First-principles data

Sr4Al2Ge2BiAs [Pm]
functional: DFT (LDA)
density of states within about 0.4 eV of the Fermi level: 0.243 states/eV per atom

monoclinic Ni5Pt3 [C2/m], point defect Fe_Ni (next to 9 Ni and 3 Pt), 1/15 substitution
functional: DFT-HSE06
remark: doubtful: the cells may be in different spin or electronic states, so their differences needn't come from the stated change
density of states within about 0.4 eV of the Fermi level: 0.256 states/eV per atom
spin polarisation near the Fermi level: 2.35 %
net spin moment of the cell: 19.96 μB
largest spin moment on one atom: 3.535 μB